Computed values

As-doped InGaZnO₄ (R3m, 11.1% of Zn sites substituted, 1.4×10²¹ cm⁻³), crystal with Ga and Zn in separate layers, periodic array of neutral dopants, at the undoped r2SCAN lattice, site symmetry 1, no spin-orbit coupling / LAK on r2SCAN geometries (remark: not checked against measurements; another form is close in energy, and other methods may prefer it) / shift of the valence band maximum on doping, referenced to the host atomic cores: 0.012 eV / Bloch character retained by the valence band edge: 53 % / atom-projected weight of As at the valence band edge EV: 0.3 % / energy shift of the bottom of the conduction band on doping, with the cores of the host atoms lined up: 0.257 eV / Bloch spectral weight of the CB edge: 76 % / proportion of the CBM wavefunction residing on As: 6.0 %
InGaZnO4 (R3m) with V on 11.1% of the Zn sites (1.4×10²¹ cm⁻³), crystal with Ga and Zn in separate layers, periodic array of neutral dopants, at the undoped r2SCAN lattice, no spin-orbit coupling / TASK on r2SCAN geometries (remark: not checked against measurements) / shift of the valence band maximum on doping, referenced to the host atomic cores: -0.194 eV / Bloch character retained by the valence band edge: 70 % / atom-projected weight of V at the valence band edge EV: 0.7 % / minority-spin VBM minus majority-spin VBM: 0.010 eV / energy shift of the bottom of the conduction band on doping, with the cores of the host atoms lined up: -0.031 eV / Bloch spectral weight of the CB edge: 99 %
cubic ZnS (F-43m) with Cl on 3.12% of the S sites (8.0×10²⁰ cm⁻³), periodic array of neutral dopants, at the undoped r2SCAN lattice, no spin-orbit coupling / HSE06 on r2SCAN geometries (remark: not checked against measurements) / shift of the valence band maximum on doping, referenced to the host atomic cores: -0.068 eV / Bloch character retained by the valence band edge: 97 % / atom-projected weight of Cl at the valence band edge EV: 0.6 % / energy shift of the bottom of the conduction band on doping, with the cores of the host atoms lined up: -0.169 eV / Bloch spectral weight of the CB edge: 99 % / proportion of the CBM wavefunction residing on Cl: 1.7 %
GaAs (F-43m) with Hg on 3.12% of the Ga sites (6.9×10²⁰ cm⁻³), periodic array of neutral dopants, at the undoped r2SCAN lattice, no spin-orbit coupling / TASK on r2SCAN geometries (remark: not checked against measurements) / shift of the valence band maximum on doping, referenced to the host atomic cores: 0.168 eV / Bloch character retained by the valence band edge: 88 % / atom-projected weight of Hg at the valence band edge EV: 5.0 % / energy shift of the bottom of the conduction band on doping, with the cores of the host atoms lined up: 0.035 eV / Bloch spectral weight of the CB edge: 96 % / proportion of the CBM wavefunction residing on Hg: 0.4 %
GaAlAs₂ (space group P-4m2) in which S replaces 3.12% of the As atoms (6.8×10²⁰ cm⁻³), ordered alloy, periodic array of neutral dopants, at the undoped r2SCAN lattice, no spin-orbit coupling / TASK on r2SCAN geometries (remark: not checked against measurements) / shift of the valence band maximum on doping, referenced to the host atomic cores: -0.076 eV / Bloch character retained by the valence band edge: 97 % / atom-projected weight of S at the valence band edge EV: 1.1 % / energy shift of the bottom of the conduction band on doping, with the cores of the host atoms lined up: -0.098 eV / Bloch spectral weight of the CB edge: 95 % / proportion of the CBM wavefunction residing on S: 2.5 %
cubic ZnS (F-43m) with a 1.56% Br fraction on the S sublattice (4.0×10²⁰ cm⁻³), periodic array of neutral dopants, at the undoped r2SCAN lattice, no spin-orbit coupling / LAK on r2SCAN geometries (remark: not checked against measurements) / shift of the valence band maximum on doping, referenced to the host atomic cores: -0.020 eV / Bloch character retained by the valence band edge: 97 % / atom-projected weight of Br at the valence band edge EV: 0.3 % / energy shift of the bottom of the conduction band on doping, with the cores of the host atoms lined up: -0.036 eV / Bloch spectral weight of the CB edge: 99 % / proportion of the CBM wavefunction residing on Br: 0.8 %
InP (F-43m) with Mn on 3.12% of the In sites (6.1×10²⁰ cm⁻³), periodic array of neutral dopants, at the undoped r2SCAN+rVV10 lattice, site symmetry -43m, no spin-orbit coupling / TASK on r2SCAN geometries (remark: not checked against measurements) / shift of the valence band maximum on doping, referenced to the host atomic cores: 0.078 eV / Bloch character retained by the valence band edge: 85 % / atom-projected weight of Mn at the valence band edge EV: 6.7 % / minority-spin VBM minus majority-spin VBM: -0.284 eV / energy shift of the bottom of the conduction band on doping, with the cores of the host atoms lined up: 0.064 eV / Bloch spectral weight of the CB edge: 97 %
crystalline BAs (F-43m) containing 3.12 Be_B impurities per hundred B sites (1.1×10²¹ cm⁻³), periodic array of neutral dopants, at the undoped r2SCAN lattice, no spin-orbit coupling / LAK on r2SCAN geometries (remark: not checked against measurements) / shift of the valence band maximum on doping, referenced to the host atomic cores: 0.142 eV / Bloch character retained by the valence band edge: 96 % / atom-projected weight of Be at the valence band edge EV: 2.5 % / energy shift of the bottom of the conduction band on doping, with the cores of the host atoms lined up: 0.082 eV / Bloch spectral weight of the CB edge: 98 % / proportion of the CBM wavefunction residing on Be: 0.8 %